transition-state theory on optB88-vdW//r2SCAN+rVV10 predicts that RuO4 adsorbed on a full inhibitor layer of HCOOH (bound by HCOOH → CHO2* + ½ H2; 5.6 per nm²), less one molecule per cell, on clean TiN(100) (slab cell with a surface area of 1.78 nm²) (remark: not checked against measurements; with estimated vibrations) has an activation energy of non-dissociative desorption at 250 °C (Arrhenius) of 4.15 eV, a log10 of the rate coefficient for molecular desorption in s⁻¹ at 150 °C of -31.6, a log10 of the rate coefficient for molecular desorption in s⁻¹ at 250 °C of -22.2 and a log10 of the rate coefficient for molecular desorption in s⁻¹ at 350 °C of -15.8. r2SCAN+rVV10 gives the reaction GeH3SiH3(g) → GeH2SiH3* + H* (dissociative adsorption) at two neighbouring rebonded atoms at a step's foot (bare Si and bare Si) on stepped silicon (001)-(2×1) surface, rebonded SB edge structure, all other surface sites capped by H (lateral cell area of 4.73 nm²) a product-state bond length of the newly formed Ge–Si bond of 2.38 Å and a product-state bond length of the newly formed H–Si bond of 1.49 Å. ωB97M-V/SMD//B3LYP-D4 gives the second intermediate in the aqueous oxidation of the Ge-Si bond of Ge(SiH3)(OH)2-SiH3 (a cluster model of SiGe) by H2O2 with F⁻ (3 further explicit waters, etchant at 1 mol/L, its parts already together, multistep oxidation; at this point: with the bond broken and nothing in its place) an intrinsic atomic orbital (IAO) charge on the Ge center of 0.41 e and a leaving Si atom charge (IAO) of 1.07 e. PBEsol with a finer k-mesh on r2SCAN+rVV10 geometries predicts that tetragonal (P4mm) BaTiO3(001) sandwiched between SrO-terminated SrRuO3(001) electrodes under short-circuit conditions (25 cation layers, TiO2-terminated, cubic perovskite SrRuO3 strained to match the film, abrupt interfaces, single domain) (remark: the same calculation in HSE06 missed its lab check; a band edge is near the Fermi level in r2SCAN+rVV10, so carriers may spill into the film) has a Φn (P pointing away from the interface) of 0.89 eV, an electron barrier Φe at the interface with positive bound polarization charge of 0.08 eV, a hole Schottky barrier height with polarization pointing away from the interface of 0.92 eV and a Schottky barrier for holes ΦBp (P toward the contact) of 1.73 eV. r2SCAN (VASP) predicts that tin substituting for silicon at a double Shockley-type stacking fault on (0001), (6,2) in Zhdanov notation, in SiC [P63mc] (4H host, Zhdanov sequence running toward the Si-terminated surface, 0 charge state, energy zero at its bulk hexagonal site) (remark: not checked against measurements) has a site energy E_site in cubic (ABC) stacking at a distance of 0.9 Å from the central plane of the fault in the anion-face direction of 0.042 eV, a relative energy of the site with local cubic stacking 1.6 Å from the fault midplane on the cation-face side of 0.041 eV, a site energy E_site in cubic (ABC) stacking at a distance of 3.5 Å from the central plane of the fault in the anion-face direction of 0.041 eV, a relative energy of the site with local cubic stacking 4.1 Å from the fault midplane on the cation-face side of 0.044 eV and a relative energy of the site with local cubic stacking 14.2 Å from the fault midplane on the cation-face side of 0.043 eV. r²SCAN gives an O atom (bonded to 1 In and 2 Zn; 3.50 Å from the defect) at interstitial H (charge -1; as H on metal; nearest metals Zn at 1.7 Å, In at 2.0 Å, Zn at 2.5 Å, Ga at 3.1 Å and Zn at 3.1 Å) in amorphous In-Ga-Zn oxide (In:Ga:Zn = 1:1:2) (remark: not checked against measurements; a learned potential made the glass; usually not the lowest form at this charge; without the cell's charged background, about 0.2 eV higher per unit of positive charge; with the core hole its sign may differ) an initial-state ΔBE(O 1s) vs. the O mean in the defect-free film of -0.24 eV and an initial-state O 1s core-level shift (CLS) from the same atom's binding energy in the pristine structure of -0.03 eV. ωB97M-V//ωB97X-D3(BJ) gives the gas-phase DEA reaction RuO2H2 + e⁻ → Ru(O)H2 + O⁻ (remark: not checked against measurements; unsure, as CCSD(T) disagrees) a thermochemical threshold Eth(0 K) of 3.61 eV. LAK on r2SCAN geometries gives an O atom (bonded to 2 Ga and 1 Zn; 3.26 Å from the defect) at an O vacancy (charge +2; the missing O was bonded to 1 In, 1 Ga and 1 Zn; nearest metals Zn at 1.9 Å, In at 2.2 Å, Ga at 2.5 Å, Ga at 3.2 Å and Ga at 3.3 Å) in low-density amorphous structure of InGaZnO4 at 4.75 grams per cubic centimetre (remark: such values missed their lab check; a learned potential made the glass) a ¹⁷O quadrupole coupling constant (C_Q) of -4.74 MHz.